amorphous InGaZnO<sub>4</sub>, Ga atom (with a share of the trapped electrons; neighbours O at 1.84, 1.91 and 1.91 Å; nearest metal In at 2.64 Å; 1.71 Å from the defect) at an O vacancy holding one H (charge -1; as H on metal; the missing O was bonded to 1 In, 1 Ga and 1 Zn; nearest metals In at 1.6 Å, Ga at 1.7 Å, Zn at 2.5 Å, Zn at 2.7 Å and Ga at 3.7 Å) by DFT-r2SCAN (remark: such values missed their lab check; a learned potential made the glass; metals trap two of the electrons, and in HSE06 such forms are almost never as stable as charge +1) → ⁷¹Ga quadrupole coupling constant (C_Q) -12.9 MHz, electric-field-gradient (EFG) asymmetry η 0.68